DFT results

GGA-PBEsol run on LaOs2Zn2C (P4/mmm) finished: atomic volume = 15.7 Å3/atom